Calculated properties

compound	theory	remark	activation energy relative to the separately adsorbed reactants [eV]
the reaction MoO(OH)* + H* → MoO* + H2O* on Si-terminated hexagonal MoSi2(10-11)	rev-vdW-DF2	this method missed its lab check; the saddle is only one stage's, and another may be higher; the barrier may be far too high, as the path may not begin at the reactant's lowest pose; DFT didn't follow the whole path	1.98